First-principles data

rVV10 gives substitutional vanadium on the Mo site (site 1 of 3) in Mo3SnS7Te (P3m1) (1 out of 9) a DOS within ~0.4 eV of E_F of 0.186 states/eV per atom.
r²SCAN+SOC predicts that a neutral Al antisite on the Ru site (Al(Ru)) (site 1 of 2) in Ru3RhAl4 (I4/mmm) (pure-element reservoirs, 40-atom supercell) has a defect formation energy of 0.27 eV.
MACE-MPA-0 (machine-learned potential) gives a (001) slab of clinopyroxene NaScGe2O6 (5.3 Å thick film) a specific surface energy of 1.08 J m-2.
PBEsol predicts that Ni6Mn5Fe (C2/m) (remark: doubtful) has a DOS within ~0.4 eV of E_F of 1.387 states/eV per atom, a spin polarisation of the electronic states near the Fermi level of 4.29 %, a largest atomic spin magnetic moment of 2.320 μ_B and a ΔE_mix vs. P2/m NiFe and P2/m NiMn of 22.72 meV per atom.